Calculations on interstitial Rh in monoclinic HfO2 in P21/c (charge -1, atom: Rh with 4 O at 2.02 to 2.50 Å and 5 Hf at 2.55 to 2.83 Å, part of the defect) with r2SCAN ΔSCF (remark: such values missed their lab check, which had only other elements) yield a Rh 3d core-level binding energy shift relative to substitutional Rh on the Hf site in charge state -1 of -3.70 eV, a Rh 3d initial-state CLS vs. Rh_Hf (q = -1) of -2.94 eV and a final-state screening term in ΔEB(Rh 3d) relative to Rh_Hf(q = -1) of -0.76 eV.